DFT results

With LAK ΔSCF on r2SCAN geometries, we obtain for a Zn atom (with a share of the trapped electrons; neighbours O at 1.89 and 2.01 Å; nearest metal Ga at 2.32 Å; 2.31 Å from the defect) at interstitial H (charge -1; as a hydroxyl; nearest metals Zn at 2.3 Å, Zn at 2.4 Å, Ga at 2.6 Å, Zn at 2.9 Å and Ga at 2.9 Å) in a-Ga-Zn-O (cation ratio Ga:Zn = 1:1) (remark: not checked against measurements; a learned potential made the glass; metals trap two of the electrons; includes a lasting rearrangement of the glass; without the cell's charged background, about 0.2 eV higher per unit of positive charge) a core-level Zn 2p binding-energy shift (relative to its element's mean in the defect-free film) of 0.57 eV.
With LAK ΔSCF on r2SCAN geometries, we obtain for a Zn atom (with a share of the trapped electrons; neighbours O at 2.03, 2.04 and 2.07 Å; nearest metal In at 2.64 Å; 5.49 Å from the defect) at interstitial H (charge -1; as a hydroxyl; nearest metals Ga at 2.6 Å, Ga at 2.7 Å, In at 2.9 Å, Ga at 3.0 Å and Ga at 3.4 Å) in InGaZnO4 in the amorphous phase (remark: not checked against measurements; a learned potential made the glass; metals trap two of the electrons, and in HSE06 such forms are almost never as stable as charge +1; includes a lasting rearrangement of the glass; without the cell's charged background, about 0.2 eV higher per unit of positive charge) a core-level Zn 2p binding-energy shift (relative to its element's mean in the defect-free film) of 0.35 eV.